Calculated properties

[PBEsol with ACBN0's U's] Cs2Hg2NiBr8 [C2/m]: mean Hubbard parameter U for the p states of the most electronegative anion (ACBN0) = 4.0 eV
[r2SCAN+rVV10] Pd2CuAl4 [P4/mmm, tetragonal]: D_calc = 6.08 g/cm3, formation energy ΔEcp relative to the most competing phases = 39 meV/atom, atomisation energy per atom = 4.59 eV per atom, DOS at EF = 0.28 per eV per atom
[r2SCAN] Sr2AlO4 [I4/mmm, tetragonal]: net magnetization = 0.14 μB per atom
[r2SCAN] ZrNiIr [P63/mmc], (10-10) surface, no spin: vacuum work function = 3.28 eV
[the study of doping limits (r2SCAN, against HSE06's band edges)] orthorhombic silver indium sulfide: CBM energy minus n-type Fermi-level pinning energy = -0.15 eV, E_pin(p-type) − E_VBM = 0.17 eV
[r2SCAN] Sr3Au4Ga4 (103) [Immm, orthorhombic]: vacuum work function = 2.93 eV
[a fit to the RPA's screening (on r2SCAN's bands)] geikielite (MgTiO3) [R-3]: range-separation parameter of the model dielectric function = 1.45 Å⁻¹
[r2SCAN] CuSi23O48 [C2, monoclinic]: atomic volume = 12.7 Å³ per atom
[r2SCAN+rVV10] Li2CdSn2 [I4_1/amd, tetragonal]: calculated band gap = 0.00 eV
[r2SCAN] HfTi6Sn4 [R-3m, rhombohedral] (remark: the magnetic order is undecided): maximum atomic magnetic moment μ_max = 0.70 Bohr magnetons, μ0M = 0.00 T, unsigned degree of spin polarisation at EF = 0.00 %, energy gain of the FM state over the most stable alternative spin configuration = -3 meV per magnetic atom
[r2SCAN+rVV10] GaSiO3 [P2_1, monoclinic]: atomic volume = 14.3 Å³ per atom
[r2SCANh] OsSbTe [P2_1/c, monoclinic]: calculated Eg (direct) = 1.82 eV, calculated Eg^SOC = 1.42 eV, D_calc = 10.96 g/cm3, formation energy ΔEcp relative to the most competing phases = -12 meV/atom [experiment: density = 10.96 g/cm³ (arsenopyrite type, 298 K, X-ray density)]
[r2SCANh] Ba4Zr3TiO12 [I4mm, tetragonal]: atomic volume = 14.2 Å³ per atom
[r2SCAN] LaFe3Al2 [Cmmm]: D_calc = 5.81 g/cm3, formation energy ΔEcp relative to the most competing phases = 123 meV/atom, atomisation energy per atom = 4.35 eV per atom, DOS at EF = 0.72 per eV per atom
[r2SCAN+rVV10] BaGa2Se4 (011) [Cccm, orthorhombic]: ionization energy = 6.12 eV
[r2SCAN+U, scaled to measurement] CaMgO2 (calcium magnesium oxide) [R-3m, rhombohedral]: Eem(Mn²⁺) from r²SCAN+U = 1.71 eV